Simulation summary

Q: What does transition-state theory on optB88-vdW//r2SCAN+rVV10 give for bis(cyclopentadienyl)dimethylhafnium adsorbed on a full inhibitor layer of bis(dimethylamino)dimethylsilane (bound by SiMe2(NMe2)2 → SiC6H17N2* + ½ H2; 1.9 per nm²), less one molecule per cell, on clean Ru(0001) (1.57 nm² supercell) (remark: not checked against measurements; with estimated vibrations)?
A: The E_a(molecular desorption, 250 °C) in the Arrhenius rate law is 1.42 eV, the log10 of the rate coefficient for molecular desorption in s⁻¹ at 150 °C is 3.5, the log10 of the rate coefficient for molecular desorption in s⁻¹ at 250 °C is 6.7 and the log10 of the rate coefficient for molecular desorption in s⁻¹ at 350 °C is 8.9.

Q: What does rev-vdW-DF2//r2SCAN+rVV10 give for H2 adsorbed on a full inhibitor layer of butylamine (bound by BuNH2 → C4H10N* + ½ H2; 5.6 per nm²) on pristine (100) surface of TiN (1.78 nm² supercell) (remark: r2SCAN+rVV10 missed its lab check on layers' densities and losses)?
A: The non-dissociative adsorption energy (negative if bound) is -0.05 eV.

Task: estimate the ωB97M-V//r2SCAN+rVV10 result for the reaction [C6H4FN]H* + Hf(NMe2)4 → [C6H4FN]Hf(NMe2)3* + HNMe2 (Hf(NMe2)4 = tetrakis(dimethylamido)hafnium) at a full inhibitor layer of FC6H4NH2 (bound by FC6H4NH2 + OH* → C6H5NF* + H2O; 3.3 per nm²), less one molecule per cell, on a-HfO2 with a surface OH coverage of 6.7 per nm² (1.19 nm² supercell) (remark: not checked against measurements; one patch of a glass that a learned potential made; other bonds change too).
Answer: reaction energy from the separated reactants to the adsorbed products -1.46 eV and net reaction energy with reactants and products at infinite separation -1.01 eV

Q: What does r2SCAN+rVV10 give for the reaction O-[C10H23Si]* + MoO2Cl2 → O-MoOCl2(O[C10H23Si])* at a full inhibitor layer of (dimethylamino)dimethyl(octyl)silane (bound by SiMe2(nOct)(NMe2) + H* → SiC10H23* + C2H7N; 2.8 per nm²) on a-SiO2 with a surface OH coverage of 4.1 per nm² (1.45 nm² supercell) (remark: an unconfirmed saddle; one patch of a glass that a learned potential made; the slab has a lower form)?
A: The net Bader charge of the reacting Si atom at the TS is 2.98 e and the net Bader charge of the reacting Mo atom at the TS is 2.56 e.

Q: What does r2SCAN+rVV10 give for the reaction [C4H9S]* + Co(CO)3(NO) → [C4H9S]Co(CO)2(NO)* + CO at a full inhibitor layer of butanethiol (bound by BuSH → C4H9S* + ½ H2; 6.1 per nm²) on bare Cu(111) (1.48 nm² cell) (remark: not checked against measurements; from a constrained structure, not a true saddle)?
A: The transition-state energy referenced to the reactants at infinite separation is 3.20 eV and the activation barrier relative to the adsorbed state is 3.52 eV.

Q: What does transition-state theory on r2SCAN+rVV10 give for the reaction [C6H5N]H* + SiH2(NEt2)2 → [C6H5N]SiH2(NEt2)* + HNEt2 (SiH2(NEt2)2 = bis(diethylamino)silane) at a full inhibitor layer of aniline (bound by aniline → C6H6N* + ½ H2; 2.7 per nm²) on bare W(110) (1.48 nm² cell, gas at 10 Pa) (remark: not checked against measurements; an unconfirmed saddle; the separated products may be too high; with estimated vibrations)?
A: The log10(net TOF / s⁻¹) at 150 °C, without competing reactions is -11.6, the log10(net TOF / s⁻¹) at 250 °C, without competing reactions is -9.9 and the log10(net TOF / s⁻¹) at 350 °C, without competing reactions is -8.7.